Computed values

Within LAK on r2SCAN geometries, an O atom (bonded to 1 Ga and 2 Zn; 3.66 Å from the defect) at interstitial H (charge +1; as a hydroxyl; nearest metals Zn at 2.6 Å, In at 2.6 Å, In at 2.7 Å, Ga at 3.4 Å and Ga at 3.4 Å) in InGaZnO4 quenched into the amorphous state at 270 K ps⁻¹ (remark: such values missed their lab check; a learned potential made the glass) is found to have a ¹⁷O C_Q of 5.04 MHz.